Simulation summary

crystal & symmetry & system & functional & remark & result \\
\hline
ZnAlAsS & Pmn2$_{1}$ & - & r2SCANh & without LO-TO splitting & highest phonon wavenumber at q = 0 (without LO–TO splitting) 407 cm-1 \\
Ca$_{7}$SiN$_{6}$ & Pbcn & - & HSE06, without spin-orbit coupling & - & calculated photodiode E$_{g}$ 2.88 eV \\
La$_{3}$InTe$_{6}$ & P-1 & - & r²SCAN & - & high-frequency dielectric constant 10.66 \\
Ta$_{2}$Se$_{2}$S & P2$_{1}$/m & - & r²SCAN & - & net magnetization 0.00 μ_B/atom \\
KAlSb$_{4}$ & Pnma & - & strained cells' levels (r2SCAN, without spin-orbit coupling) & - & valence-band deformation potential 2.7 eV \\
TiV$_{2}$O$_{4}$ & P-1 & - & r2SCAN+U & - & net magnetization 0.00 μ_B/atom \\
TmAgW$_{2}$O$_{8}$ & C2/m & - & r²SCAN & - & formation energy per atom -2.49 eV per atom \\
Sr$_{2}$LaFe$_{2}$O$_{7}$ & I4/mmm & - & r2SCAN+U & - & compression modulus 151 GPa \\
NiTaO$_{3}$ & P-1 & - & r2SCAN+U & - & volume per atom 10.9 A^3/atom \\
Cs$_{2}$Ba(TeO$_{3}$)$_{2}$ & R-3m & - & r²SCAN & - & compression modulus 30 GPa \\
Ca$_{2}$Ga$_{4}$Si$_{5}$O$_{18}$ & Cccm & temperature: 300 & Boltzmann equation in PBEsol & - & mean relative phonon linewidth at room temperature (BTE, PBEsol) 2.64 %; relative contribution of phonon coherences to the lattice thermal conductivity at room temperature (BTE, PBEsol) 23.36 % \\
La$_{3}$GaSe$_{6}$ & Cmc2$_{1}$ & - & r2SCAN+rVV10 & - & ρ 5.45 g/cm^3; energy above the convex hull of competing phases 19 meV/atom; E$_{coh}$ 5.11 eV per atom \\
Mg$_{4}$VO$_{5}$ & I4/m & - & r2SCAN+U & - & frequency of the lowest-lying optical mode 272 cm-1 \\
Sr$_{2}$Mn$_{3}$O$_{8}$ & C2/m & - & HSE06 & - & calculated band gap 3.29 eV \\
InAlSb2 & I-42d & (110) surface & r²SCAN & - & ionization potential (IP) 4.93 eV \\
Mn$_{2}$FeO$_{5}$ & P2$_{1}$/m & - & r2SCAN+U & - & maximum magnetic moment on an individual atom 3.89 μ_B; magnetisation μ$_{0M}$ 0.00 T; ferromagnetic stabilization energy relative to the lowest competing magnetic order -55 meV per magnetic atom \\